Calculations on a cubic HfRu (110) contact to cubic potassium zinc fluoride (110) with r2SCAN+rVV10 with HSE06 band edges (remark: this method failed a lab check: a barrier's change between two metals on one substrate) yield a barrier height ΦBn of 2.80 eV and a barrier height ΦBp of 3.58 eV.
Calculations on the M-LiTa3O8 (110)/cubic pyrochlore calcium pyroniobate (110) heterointerface with r2SCAN+rVV10 with HSE06 band edges yield an Ev(LiTa3O8) - Ev(Ca2Nb2O7) of -2.02 eV and an Ec(LiTa3O8) - Ec(Ca2Nb2O7) of -0.04 eV.
Calculations on A15 tungsten (100) on top of cubic lead selenide (100) with r2SCAN+rVV10 (remark: this method failed a lab check: work of separation) yield an interfacial work of separation of 2.18 J/m^2.
With r2SCAN with HSE06 band edges, we obtain for the interface between nickel monosilicide and silicon (110), with segregated Ge (remark: this method failed its lab check) a barrier height ΦBn of 0.50 eV and a barrier height ΦBp of 0.62 eV.